DFT (PBE) gives rhombohedral Pb2NCl (R-3m, rhombohedral) a DOS within ~0.2 eV of E_F of 0.118 states/eV per atom. PBE+D3(BJ) predicts that HfPI (P3m1) has a formation energy per atom of -0.9 eV per atom.